Calculated properties

HSE06 on r2SCAN geometries predicts that an In atom (bonded to 5 O; 3.91 Å from the defect) at an O vacancy holding one H (charge +1; as H on metal; the missing O was bonded to 2 In and 1 Ga; nearest metals Ga at 1.9 Å, In at 2.1 Å, In at 2.5 Å, Ga at 3.3 Å and In at 3.7 Å) in a-InGaZnO₄ (low density, 4.75 g/cc) (remark: such values missed their lab check, which had only other elements; a learned potential made the glass; the sign means little, as η is near 1) has a quadrupole coupling C_Q of ¹¹⁵In of -245 MHz.